Calculated properties

## trigonal HfZr3Sn2N2 (hafnium zirconium tin nitride) [P3m1], Ti atom occupying a Zr lattice site (site 1 of 3), 1 of 12 replaced
DFT-PBEsol results
substitution energy E_sub: 0.3 eV

## MgZn4O5 [Immm], Ga substituting for Zn (site 1 of 2), 1 in 20
SevenNet-0 (machine-learned potential) results
substitution energy E_sub: 0.2 eV

## orthorhombic Ti-Cu-Al compound TiCuAl [Amm2], Li atom occupying a Cu lattice site (site 2 of 3), 1 of 12 replaced
DFT-HSE06 results
remark: doubtful: it includes the strain energy of another functional's geometry
substitution energy E_sub: 0.8 eV

## tetragonal Mg-Ti-Cu-In compound MgTiCu4In2 [P4/mmm], Hf atom occupying a Ti lattice site, 1 of 4 replaced
TM results
remark: doubtful: it includes the strain energy of another functional's geometry
substitution energy E_sub: -0.1 eV

## NbIr [P4/mmm], In substituting for Nb, 1 in 16
PET-OMat-S (machine-learned potential) results
substitution energy E_sub: 0.9 eV

## tetragonal TaP (tantalum phosphide) [I4_1md], B atom occupying a P lattice site, 1 of 18 replaced
DFT-HSE06 results
remark: doubtful: it includes the strain energy of another functional's geometry
substitution energy E_sub: 2.4 eV

## tetragonal La2MoO6 (lanthanum molybdenum oxide) [I4_1/acd], P atom occupying an O lattice site (4-fold site), 1 of 24 replaced
r²SCAN+rVV10 results
substitution energy E_sub: 8.1 eV

## PdNi6 [I4/mmm], Co substituting for Ni (site 2 of 3), 1 in 30
DFT-PBEsol results
substitution energy E_sub: -0.1 eV

## MgTaRuCo [F-43m], Ir substituting for Co, 1 in 8
DFT-PBEsol results
substitution energy E_sub: -1.0 eV

## triclinic Sc3Te4 (scandium telluride) [P-1], Se atom occupying a Te lattice site (4-fold site), 1 of 20 replaced
DFT-PBEsol results
substitution energy E_sub: -0.7 eV

## hexagonal Cd3SSeTe [P6_3mc], P atom occupying a S lattice site, 1 of 6 replaced
DFT-HSE06 results
substitution energy E_sub: 2.4 eV

## rhombohedral Pt-Cu-Al compound Pt2Cu4Al9 [R3], Pb atom occupying a Pt lattice site (site 2 of 2), 1 of 4 replaced
WC results
remark: doubtful: it includes the strain energy of another functional's geometry
substitution energy E_sub: 5.4 eV

## trigonal MoN (molybdenum nitride) [P31c], Pt atom occupying a Mo lattice site (site 1 of 2), 1 of 24 replaced
OFR2 results
remark: doubtful: it includes the strain energy of another functional's geometry
substitution energy E_sub: 4.0 eV

## trigonal Zr4V2C3N3 [P3m1], Co atom occupying a vanadium lattice site (next to 6 N), 1 of 6 replaced
r²SCAN+rVV10 results
substitution energy E_sub: 2.4 eV

## trigonal Hf2Ti3N4 (hafnium titanium nitride) [P-3m1], P atom occupying a N lattice site (site 2 of 2), 1 of 16 replaced
r²SCAN+D3(BJ) results
substitution energy E_sub: 3.6 eV

## CaCuO2 [P4/mmm], Si substituting for Cu, 1 in 8
DFT-PBEsol results
substitution energy E_sub: -4.6 eV

## hexagonal Mg-La compound Mg2La [P6_3/mmc], Pb atom occupying a Mg lattice site (site 1 of 2), 1 of 24 replaced
PET-OMat-S (machine-learned potential) results
substitution energy E_sub: -1.0 eV

## rhombohedral Ba-Rh-Pt-Ga compound BaRhPt2Ga4 [R-3m], Pd atom occupying a Rh lattice site, 1 of 4 replaced
DFT-PBEsol results
substitution energy E_sub: 0.1 eV

## Pd2InO4 [C2/c], Sn substituting for In, 1 in 4
MACE-MPA-0 (machine-learned potential) results
substitution energy E_sub: -0.4 eV

## monoclinic Hf5C4N [C2/m], Ti atom occupying a Hf lattice site (site 1 of 3), 1 of 15 replaced
DFT-HSE06 results
substitution energy E_sub: 0.6 eV

## tetragonal Rh-Pd-Ni compound RhPd6Ni [P4/mmm], Cu atom occupying a Rh lattice site, 1 of 4 replaced
DFT-PBEsol results
substitution energy E_sub: -0.5 eV

## Sc4Ir2In [R-3m], Pd substituting for Ir, 1 in 8
r²SCAN+SOC results
remark: doubtful: it includes the strain energy of another functional's geometry
substitution energy E_sub: 0.5 eV

## SrNi4O8 [R-3m], Ge substituting for O (site 2 of 2), 1 in 16
r²SCAN+rVV10 results
remark: doubtful: it includes the strain energy of another functional's geometry
substitution energy E_sub: 0.1 eV

## cubic Pd-Sn compound Pd7Sn [Fm-3m], As atom occupying a Sn lattice site, 1 of 4 replaced
DFT-r2SCAN results
substitution energy E_sub: 1.0 eV

## Cu2ZnAlSe4 [I-42m], Ge substituting for Al, 1 in 4
DFT-r2SCAN results
substitution energy E_sub: 1.5 eV

## LaCuIn [P31m], Sn substituting for In, 1 in 9
BLYP results
remark: doubtful: it includes the strain energy of another functional's geometry
substitution energy E_sub: -0.1 eV

## trigonal In6TeS3Se2 [P3m1], O atom occupying a S lattice site (site 2 of 3), 1 of 9 replaced
HSE06+D3(BJ) results
remark: doubtful: it includes the strain energy of another functional's geometry
substitution energy E_sub: -0.5 eV

## rhombohedral BaTiO3, Lu atom occupying a Ba lattice site, 1 of 9 replaced
DFT-PBEsol results
substitution energy E_sub: 0.2 eV

## monoclinic WAlO4 (tungsten aluminum oxide) [C2/m], Se atom occupying an O lattice site (site 3 of 3), 1 of 24 replaced
DFT-PBEsol results
substitution energy E_sub: 7.4 eV

## orthorhombic NaGaCl4 (sodium gallium chloride) [P2_12_12_1], Cd atom occupying a Na lattice site, 1 of 4 replaced
DFT-HSE06 results
remark: doubtful: it includes the strain energy of another functional's geometry
substitution energy E_sub: 3.4 eV

## monoclinic ThTl2Au2Te4 (thorium thallium gold telluride) [C2/m], Zn atom occupying a Tl lattice site, 1 of 8 replaced
DFT-PBEsol results
substitution energy E_sub: 1.3 eV

## A15 Ta3Au, Be atom occupying an Au lattice site, 1 of 8 replaced
DFT-PBEsol results
substitution energy E_sub: 0.3 eV